Computed values

| formula | space group | functional | ΔH_mix relative to TaRu3Si2 (P4/mmm) and TaIr3Si2 (P4/mmm) [meV atom⁻¹] |
|---|---|---|---|
| TaIr2RuSi2 | I4mm | r²SCAN+D3(BJ) | -100.1 |